{"formula": "monoclinic Li2NiO3", "sg": "C2/m", "xc": "r2SCAN+U", "average volume per atom [Å³/atom]": 7.9}
{"formula": "tetragonal YIn2", "sg": "I41/amd", "xc": "r2SCAN meta-GGA", "average volume per atom [Å³/atom]": 25.4}
{"formula": "rhombohedral BaSrSbI", "sg": "R3m", "xc": "r2SCAN meta-GGA", "average volume per atom [Å³/atom]": 43.3}
{"formula": "tetragonal Li5Ti8O16", "sg": "P-42m", "xc": "r2SCAN meta-GGA", "average volume per atom [Å³/atom]": 9.4}
{"formula": "orthorhombic ScCoB4", "sg": "Cmmm", "xc": "r2SCAN meta-GGA", "average volume per atom [Å³/atom]": 8.6}
{"formula": "Ag2Au3In", "sg": "R32", "xc": "r2SCAN meta-GGA", "average volume per atom [Å³/atom]": 18.0}
{"formula": "BaAg6Al4Ge2O12", "sg": "C2/m", "xc": "r2SCAN meta-GGA", "average volume per atom [Å³/atom]": 12.8}
{"formula": "Cu2SiO4", "sg": "P42/mcm", "xc": "r2SCAN+U", "average volume per atom [Å³/atom]": 11.1}
{"formula": "orthorhombic ScPt3B", "sg": "Cmm2", "xc": "GGA-PBEsol", "average volume per atom [Å³/atom]": 14.5}
{"formula": "La2Si2ON4", "sg": "P21", "xc": "GGA-PBEsol", "average volume per atom [Å³/atom]": 13.6}
{"formula": "orthorhombic Rh2B", "sg": "Pbcn", "xc": "r2SCAN meta-GGA", "average volume per atom [Å³/atom]": 11.9}
{"formula": "Ti9Sn4O26", "sg": "P42/mnm", "xc": "B3LYP", "average volume per atom [Å³/atom]": 11.1}
{"formula": "tetragonal Ba4TiTa3O12", "sg": "P4/mmm", "xc": "r2SCAN meta-GGA", "average volume per atom [Å³/atom]": 13.5}
{"formula": "monoclinic Ti8O5N3F8", "sg": "Pm", "xc": "r2SCAN meta-GGA", "average volume per atom [Å³/atom]": 11.5}
{"formula": "rhombohedral Ra4ZrTi2SnO12", "sg": "R-3m", "xc": "HSE06 hybrid DFT", "average volume per atom [Å³/atom]": 13.9}
{"formula": "orthorhombic Hg2Se", "sg": "Cmcm", "xc": "r2SCAN+D4", "average volume per atom [Å³/atom]": 27.7}